CrCo3 (I4/mmm), (100) surface, 5.2 Å film by GGA-PBEsol (remark: doubtful) → total magnetic moment per atom 1.0 μ_B/atom
vanadium ditelluride (R3m), 2D form, 1 monolayer by DFT-LDA → total magnetic moment per atom 0.3 μ_B/atom